Calculated properties

Within HSE06, Rb2MgCdF6 (Fm-3m, No. 225) ((001) biaxial strain, ε_∥ = +2%, ε_⊥ = 0) is found to have a theoretical VBM–CBM gap of 7.1 eV. Within HSE06, LaLuN2 (P4/mmm, No. 123) (remark: doubtful) is found to have a theoretical min. direct gap of 0.492 eV. V4NiGaC2 (P-6m2, No. 187) was studied in r2SCAN, where its R at 589 nm equals 55.68 %, its refractive index at 589 nm equals 3.906, its refractive index at 193 nm equals 1.914 and its extinction coefficient κ (λ = 193 nm) equals 2.449. Within SevenNet-l3i5 (machine-learned potential), W2CrMn (Fm-3m) is found to have a polycrystalline longitudinal elastic wave velocity v_l of 4.927 km s⁻¹, a polycrystalline transverse sound velocity of 2.227 km s⁻¹ and a Debye temperature derived from elastic moduli of 315.6 K. Within r²SCAN+D3(BJ), VSn2Se6 (C2/m, No. 12) (+3% [010] uniaxial strain, lateral dimensions fixed) is found to have an average nearest-neighbor distance of 2.623 Å, a minimum distance from V to its nearest neighbors of 2.536 Å and a distance from vanadium to the furthest atom in its first coordination sphere of 2.589 Å. Within LDA, HfPt2S3Se3 (P3m1, No. 156) is found to have a theoretical min. direct gap of 0.794 eV. MnIr2Ge (Fm-3m, No. 225) was studied in PET-OMat-S (machine-learned potential) (remark: without LO-TO splitting), where its maximum zone-center phonon frequency (no LO-TO splitting) equals 228 cm^-1. B6As5Sb (Pm) was studied in v2-sregTM, where its strong-absorption edge at α = 10 × 10⁴ cm⁻¹ equals 3.217 eV, its R at 589 nm equals 30.60 %, its refractive index at 589 nm equals 3.476, its extinction coefficient κ (λ = 589 nm) equals 0.005, its refractive index at 193 nm equals 2.114 and its extinction coefficient κ (λ = 193 nm) equals 3.417. Within r²SCAN+D3(BJ), C11H7N (P21, No. 4) ((001) in-plane biaxial strain of +0.75%) is found to have a distance from hydrogen to the furthest atom in its first coordination sphere of 1.085 Å. Within PET-OMat-S (machine-learned potential), Ba2Mg2Sb3 (C2/m) is found to have a formation energy per atom of -0.8 eV atom⁻¹. ZnAlNSe (R3m, No. 160) was studied in MACE-MPA-0 (machine-learned potential), where its Hill-averaged shear modulus G_H equals 39.22 GPa, its isotropic Young's modulus in the Voigt–Reuss–Hill (VRH) scheme equals 104.2 GPa, its elastic stiffness constant C11 equals 146.1 GPa, its elastic stiffness constant C12 equals 67.52 GPa, its elastic stiffness constant C13 equals 69.66 GPa and its elastic stiffness constant C33 equals 222.7 GPa. RbKAg2Cl6 (P-1, No. 2) (under 8 GPa pressure) was studied in TASK, where its theoretical VBM–CBM gap equals 0.0 eV. NbMoW2Ru4Co8 (I4mm, No. 107) was studied in AM05, where its DOS within ~0.4 eV of E_F equals 0.932 states/eV per atom. Rb2KAg3Bi2 (R-3m, No. 166) was studied in PBEsol, where its formation energy per atom equals -0.2 eV atom⁻¹. Within HSE06, MgIr2CoC (P4/mmm, No. 123) (remark: doubtful: the run may have ended in a false, metastable or unconverged electronic or spin state) is found to have a DOS within ~0.2 eV of E_F of 0.186 states/eV per atom, a degree of spin polarisation around E_F of -35.26 %, an elastic stiffness constant C11 of 515.9 GPa, an elastic stiffness constant C12 of 181.7 GPa, an elastic stiffness constant C13 of 90.67 GPa and an elastic stiffness constant C33 of 308.6 GPa. Rb3K2LiSb2 (R-3m) was studied in PET-OMAD-S (machine-learned potential), where its incompressibility equals 13 GPa.